First-principles data

[DFT-r2SCAN] monoclinic hafnium oxide, complex of a substitutional Ti impurity at the Hf site and an interstitial N atom, μ_tot(q = -1) = 0 μB, μ_tot(q = -2) = 1 μB, q = -1 in a metastable atomic configuration (remark: one charge is never the lowest (negative U); such values missed their lab check): ΔE_rel at q = -1, initial geometry q = -2 = 0.84 eV, S_HR in charge state -1, from the geometry of charge state -2 = 16, effective vibrational quantum ħΩ at charge -1 along the generalized coordinate Q between charge states -1 and -2 = 45 meV, ΔE_rel at q = -2, initial geometry q = -1 = 0.84 eV, S_HR in charge state -2, from the geometry of charge state -1 = 16, effective vibrational quantum ħΩ at charge -2 along the generalized coordinate Q between charge states -1 and -2 = 43 meV
[r²SCAN ΔSCF on r²SCAN+rVV10 geometries] silanol-terminated SiO2 (α-cristobalite, (101) face) with 4.9 single ≡Si–OH sites per nm², O atom (in C2H7O3Si; bonded to 2 O) of the adsorbed product of the step O-SiHMe2* + O3 → O-SiMe2(OOOH)* (earlier: SiH2Me2 binds at O-H and loses H as H2), adsorbed at an areal density of 0.61/nm² (remark: its lab check passed, but had no case like this; the product may have lower forms): initial-state component of the O 1s binding energy shift with respect to the substrate line = 2.93 eV
[RPBE on rescaled rev-vdW-DF2 geometries] Si-terminated hexagonal MoSi2(10-11) with one Mo atom 1.7 Å below the surface replaced by Zr (remark: the same calculation in rev-vdW-DF2 missed its lab check on pure metals): substitutional energy of Zr at the Mo site (μ_Zr and μ_Mo from the pure solids) = -0.49 eV, segregation energy E_seg with respect to the same type of site at a depth of 4.6 Å (negative if this site is favoured) = -0.74 eV
[PBEsol ΔSCF on r²SCAN+rVV10 geometries] adsorbate-free Mo (110) facet, surface Mo atom (bonded to 10 Mo, and to Hf of the adsorbate; level with the adsorbate-free surface's top heavy atom; one of 2 alike) beside intact adsorbed HfCp(NMe2)3, adsorbed at an areal density of 0.89/nm² (remark: its lab check passed, but had no case like this; partly dissociated, with a bond stretched by over 18%): Mo 3d5/2 binding energy (referenced to the Fermi level, calibrated to one measured line) = 227.50 eV, ΔBE(Mo 3d5/2) vs. the substrate peak = -0.40 eV
[HISS] O vacancy near the SiO2/Si(001) interface (model 3), interface 1, depth 1.8 Å into a-SiO2, 2 silicon neighbors (remark: one site in one model; shallow levels aren't counted): stable charge q for E_V ≤ E_F ≤ E_C of Si = 0.00 e
[DFT-r2SCAN] α-alumina (space group #167), complex of a substitutional Ge impurity at the Al site and a substitutional Y impurity at the Al site, in the q = -1 charge state (remark: such values missed their lab check, which had only other elements): Al 2p binding energy shift relative to defect-free bulk in the initial-state approximation (single atom 2.3 Å from the defect centre) = -0.50 eV, Al 2p binding energy shift relative to defect-free bulk in the initial-state approximation (single atom 2.5 Å from the defect centre) = -0.54 eV, Al 2p binding energy shift relative to defect-free bulk in the initial-state approximation (single atom 4.1 Å from the defect centre) = -0.53 eV
[r²SCAN+rVV10] free-standing (-111) slab of monoclinic (P21/c) ZrO2 with 6 cation layers, 2 Zr of the second cation layer replaced by Ga, with 1 O vacancy, per 44 Å² cell, no adsorbates (remark: not checked against measurements): average ECN of Ga = 4.45, mean distance from Ga to its bonded neighbours = 1.940 Å, average q_Bader(Ga) = 1.96 e, minimum Ga–Ga separation = 3.31 Å, minimum Ga–oxygen vacancy separation = 2.22 Å, average change in bond vectors far from the dopants = 0.09 Å
[HSE06 + one-dimensional multiphonon theory] gallium nitride, complex of a substitutional Li impurity at the Ga site and a substitutional S impurity at the N site, total spin moment of 2 μB in the +1 charge state and 1 μB in the 0 charge state (remark: from an extrapolated curve; such values missed their lab check badly, and real capture can be far faster): hole-capture cross section of the 0 charge state at 300 K, direct multiphonon process = 1e-14 cm², hole-capture cross section of the 0 charge state at 150 K, direct multiphonon process = 1.5e-14 cm², hole-capture cross section of the 0 charge state at 450 K, direct multiphonon process = 8.2e-15 cm², C_p (300 K, direct multiphonon capture, defect charge q = 0 before capture) = 1e-07 cm³/s, thermal activation energy of σ_p near 300 K, hole capture by the defect in charge state 0 = -0.01 eV